DFT results

β-GaSe (P63/mmc); PBE+D3(BJ); Voigt–Reuss–Hill shear modulus 19.26 GPa; Hill-averaged Young's modulus 47.89 GPa; energy relative to the P63mc phase 0.35 meV atom⁻¹
Bi2FeAlO6 (R3); MACE-MPA-0+D3(BJ) (machine-learned potential); elastic stiffness coefficient c44 50.28 GPa; Poisson's ratio (Hill) 0.285; isotropic aggregate VP 4.718 km s⁻¹; isotropic aggregate VS 2.585 km s⁻¹; θD from the mean sound velocity 375.0 K
NiGe (#221); DFT-PBE; unit-cell parameter a 2.977 angstrom; D_calc 8.265 g cm⁻³; average nearest-neighbor distance ⟨dNN⟩ 2.578 angstrom; minimum distance from Ni to any other atom 2.578 angstrom
Mg₅STe₄ (#160); DFT (LDA); mean atomic volume 30.6 Å³ per atom
CuF (#186); DFT-PBEsol; mean atomic volume 11.1 Å³ per atom
AlB₂P₂Sb (#156), P = 2.5 GPa; HSE06@PBE; theoretical direct gap Eg,dir 1.350 eV
HfZrO4, sheet, -1% uniaxial strain in its plane, at right angles to a shortest lattice vector; DFT-PBEsol; softest optical mode frequency at q = 0 (negative if unstable) 59.37 cm^-1
BaGd₂MnO₅ (#127); PBE+U; unit-cell parameter a 6.669 angstrom; lattice parameter c 6.020 angstrom
Gd2O3 (P-4m2); MACE-MPA-0 (machine-learned potential); E_form -3.42 eV/atom; vs experimental value: Gd2O3 (Ia-3): formation enthalpy = -1819.6 kJ/mol (298.15 K)
In₂Al₃N₅ (#160), +2% (0001) biaxial strain, out-of-plane dimension fixed; PET-MAD-S 1.6+D3(BJ) (machine-learned potential); E_strain 13.01 meV atom⁻¹; mean in-plane stress σ∥ (positive = tensile) 8.021 GPa
WReS₂Se₂ (#187); DFT (LDA); DOS within ~0.2 eV of EF 0.437 states/eV per atom
Hf₂ZrTiO₈ (#111), under biaxial strain of -1.5% in the (001) plane; DFT-PBEsol; perpendicular strain ε⊥ along the (001) normal 1.179 %
W₂MoS₉ (#65); PET-OMAD-S (machine-learned potential) (remark: without LO-TO splitting); highest-frequency Γ mode without LO–TO splitting 453 cm^-1
NiAl₂ (#139), under biaxial strain of -0.5% in the (001) plane; DFT (LDA); theoretical band gap 0.00 eV
LaRhGe₃ (#107); rSCAN; DOS within ~0.2 eV of EF 0.307 states/eV per atom
RhCu₂Al₆ (#12), uniaxial strain ε = +2% along [100]; DFT-r2SCAN (remark: doubtful); DOS within ~0.2 eV of EF 0.254 states/eV per atom